Computed values

Co₃Fe₂ in C2/m by GGA-PBEsol -> mean bond length between the Fe site and its 12 nearest neighbours 2.479 Å
PtPdFe2 in C2/m by GGA-PBEsol -> mean bond length between the Fe site and its 12 nearest neighbours 2.665 Å
Fe₃Pd in C2/m by GGA-PBEsol -> mean bond length between the Fe site and its 12 nearest neighbours 2.591 Å